Computed values

HSE06 + transition-state theory with r²SCAN prefactors run on Cl on O's site in amorphous InGaZnO4 (cooled at 270 K/ps), mean over sites (remark: a learned potential made the glass; not checked against measurements; a lower hop is often missed; one hop doesn't show how mobile it is) finished: log10 of the Cl hopping rate in s⁻¹ over the lowest barrier, charge state +1, at 100 °C = -11.2, log10 of the Cl hopping rate in s⁻¹ over the lowest barrier, charge state +1, at 250 °C = -4.2, log10 of the Cl hopping rate in s⁻¹ over the lowest barrier, charge state +1, at 400 °C = -0.3